Simulation summary

Formula & Space group & System & Functional & Remark & Principal ¹⁷O hyperfine value (smallest in size) [MHz] & Principal ¹⁷O hyperfine value (middle in size) [MHz] & Principal ¹⁷O hyperfine value (largest in size) [MHz] & Core-polarization part of the isotropic ¹⁷O hyperfine coupling [MHz] \\
\hline
monoclinic HfO2 & P21/c & S on O's site next to Ti on Hf's site, charge -2, spin 1, on the O site with 3 Hf at a mean 2.08 Å, about C1 symmetry, nucleus: O with 3 Hf at 2.10 to 2.15 Å and 1 Ti at 2.22 Å, 2.22 Å from the atom with the most spin & DFT-HSE06 & - & 0.81 & -1.08 & 3.37 & 0.73 \\
cubic yttrium oxide & - & complex of substitutional N on the O site and substitutional Ca on the Y site, charge -1, spin 1/2, on the Y site with 6 O at a mean 2.28 Å, about C1 symmetry, nucleus: O with 3 Y at 2.23 to 2.29 Å and 1 Ca at 2.31 Å, 3.03 Å from the atom with the most spin & DFT-HSE06 & - & -1.42 & -1.45 & -9.83 & 2.09 \\
magnesium oxide (MgO) & - & substitutional Tc on the Mg site, charge 0, spin 1/2, about D4h symmetry, nucleus: O with 5 Mg at 2.07 to 2.12 Å and 1 Tc at 2.15 Å, 2.15 Å from the atom with the most spin, mean of 4 alike & DFT-HSE06 & - & 4.55 & 5.89 & -12.6 & 3.39 \\
sapphire (alumina) & - & substitutional Pd on the Al site, charge 0, spin 1/2, about C1 symmetry, nucleus: O with 3 Al at 1.83 to 1.97 Å and 1 Pd at 1.98 Å, 1.98 Å from the atom with the most spin & DFT-HSE06 & - & -9.74 & -9.92 & -20.3 & 1.99 \\
rutile TiO2 & P42/mnm & Mg on Ti's site next to Mg on Ti's site, charge -1, spin 1/2, about C1 symmetry, nucleus: O with 3 Ti at 1.90 to 2.01 Å, 2.53 Å from the atom with the most spin & DFT-HSE06 & this charge is never the stable one & -0.60 & -0.73 & -7.18 & 1.55 \\
beta-Ga2O3 & C2/m & Ti on Ga's site next to interstitial O, charge 0, spin 1/2, on the Ga site with 6 O at a mean 2.00 Å, about C1 symmetry, nucleus: O with 1 Ti at 1.93 Å, 1 O at 1.97 Å and 1 Ga at 2.01 Å, part of the defect and with the most spin & DFT-HSE06 & this charge is never the stable one & 67.3 & 68.3 & -242 & 92.0 \\
quartz (silica) & P3₂21, #154 & complex of substitutional Zr on the Si site and substitutional B on the Si site, charge 0, spin 1/2, about C1 symmetry, nucleus: O with 1 B at 1.48 Å and 1 Zr at 2.06 Å, with the most spin & DFT-HSE06 & - & 41.0 & 41.9 & -243 & 80.4 \\
monoclinic ZrO2 & P21/c & C on O's site next to Ca on Zr's site, charge -1, spin 1/2, on the O site with 3 Zr at a mean 2.09 Å, about C1 symmetry, nucleus: O with 1 C at 1.44 Å and 3 Zr at 2.22 to 2.25 Å, 1.44 Å from the atom with the most spin & DFT-HSE06 & - & 1.23 & 3.10 & -34.4 & 8.86 \\